HSE06 run on Au4Ti (No. 87), ε_biax = +1% in the (001) plane finished: E_strain = 0.857 meV/atom, mean biaxial stress (tension positive) = 0.870 GPa
r²SCAN run on R-diniobium pentoxide, +2.4% uniaxial deformation along [001] finished: E_strain = 4.162 meV/atom, uniaxial stress (+ tensile, − compressive) = 3.938 GPa
PET-OMAD-S (machine-learned potential) run on In2AlP2As (P3m1), +0.8% biaxial strain in the (0001) plane finished: E_strain = 1.295 meV/atom, mean biaxial stress (tension positive) = 1.044 GPa
MACE-MPA-0+D3(BJ) (machine-learned potential) run on MgHgPb2As4 (I-4), +0.5% biaxial strain in the (001) plane finished: E_strain = 0.123 meV/atom, mean biaxial stress (tension positive) = 0.135 GPa
GGA-PBEsol run on scheelite hafnium germanate, under +2.25% shear between [110] and [001] finished: E_strain = 1.275 meV/atom, τ_shear = 1.753 GPa
PET-OMAD-S (machine-learned potential) run on rock-salt TiC (Fm-3m), +1% uniaxial strain along [110], other dimensions held finished: E_strain = 1.393 meV/atom, uniaxial stress (+ tensile, − compressive) = 4.512 GPa
MACE-MPA-0 (machine-learned potential) run on ZrWCoSi2 (I-4m2), +3% biaxial strain in the (001) plane, other dimensions held finished: E_strain = 27.95 meV/atom, mean biaxial stress (tension positive) = 9.188 GPa
CHGNet 0.3.0 (machine-learned potential) run on Hf4Ba5O13 (No. 139), -1% uniaxial deformation along [001] finished: E_strain = 0.874 meV/atom, uniaxial stress (+ tensile, − compressive) = -1.792 GPa